F-terminated Si(100)-(2×1), one F per dimer atom, etch step (*Si)2(*SiF)Si• + CF4(g) → (*Si)2(*SiF)SiF + CF3(g) (the dangling bond taking F from CF4), surface area of 1.18 nm² per cell / transition-state theory on rev-vdW-DF2//r²SCAN+rVV10 (remark: r2SCAN+rVV10 missed its lab check on barriers; its electronic state is in doubt; semilocal DFT tends to lower or remove radicals' barriers) / log10 of the reaction rate per free site (s⁻¹) from the gas at 1 Torr and 25 °C: -10.5 / log10 of the reaction rate per free site (s⁻¹) from the gas at 1 Torr and 250 °C: -4.5 / log10 of the reaction rate per free site (s⁻¹) from the gas at 1 Torr and 600 °C: -1.1 / log10 of the kinetic constant in s⁻¹ for the adsorbed molecule passing over the barrier at 25 °C: -2.8 / log10 of the kinetic constant in s⁻¹ for the adsorbed molecule passing over the barrier at 250 °C: 4.0
OH-terminated α-cristobalite SiO<sub>2</sub>(101), 4.9 single SiOH/nm², reaction O-SiH(NMe2)2* + H → O-SiH(NMe2)(NMeCH2)* + H2 (hydrogen abstraction by a radical; following O-H* + SiH(NMe2)3 → O-SiH(NMe2)2* + HNMe2; the grafted Si is bonded to one O of the surface), A = 1.63 nm² per surface cell / transition-state theory on RPBE//r²SCAN+rVV10 (remark: not checked against measurements) / log10 of the reaction rate per free site in s⁻¹ from the gas at 1 Torr and 100 °C: 5.3 / log10 of the reaction rate per free site in s⁻¹ from the gas at 1 Torr and 200 °C: 5.3 / log10 of the reaction rate per free site in s⁻¹ from the gas at 1 Torr and 300 °C: 5.3 / log10 of the reaction rate per free site in s⁻¹ from the gas at 1 Torr and 400 °C: 5.3